Calculated properties

NbV$_4$Si$_3$ (space group No. 140) by r2SCAN => enthalpy of formation -0.54 eV/atom
PbZnSSe (space group No. 160) by PBEsol => enthalpy of formation -0.47 eV/atom
Ga2PAs (space group Ima2) by LDA => enthalpy of formation -0.36 eV/atom
Ge2SiN4 (space group P21/m) by PET-MAD-S 1.6 (machine-learned potential) => enthalpy of formation -0.56 eV/atom
Zr$_2$HfCN$_2$ (space group No. 156) by PET-OMAD-S (machine-learned potential) => enthalpy of formation -1.68 eV/atom
Cr$_3$Se$_4$ (space group No. 12), moments aligned ferromagnetically by LDA (remark: doubtful: it includes the strain energy of another functional's geometry) => enthalpy of formation -0.32 eV/atom
CoCuAl$_4$ (space group No. 123) by WC (remark: doubtful: it includes the strain energy of another functional's geometry) => enthalpy of formation -0.23 eV/atom
AuCuIn$_4$ (space group No. 97) by PBE (remark: doubtful: it includes the strain energy of another functional's geometry) => enthalpy of formation -0.07 eV/atom
Hg$_4$Cr$_2$As$_3$I$_3$ (space group No. 6), moments aligned ferromagnetically by PBE (remark: doubtful: it includes the strain energy of another functional's geometry) => enthalpy of formation 0.01 eV/atom
CdMnTe$_2$ (space group No. 160) by BLYP (remark: not the ground state; doubtful: it includes the strain energy of another functional's geometry) => enthalpy of formation -0.41 eV/atom
Hg$_3$Bi$_2$ (space group No. 224) by PBE => enthalpy of formation 0.21 eV/atom
CdSSe$_4$ (space group No. 31) by MS2 (remark: doubtful: it includes the strain energy of another functional's geometry) => enthalpy of formation 0.01 eV/atom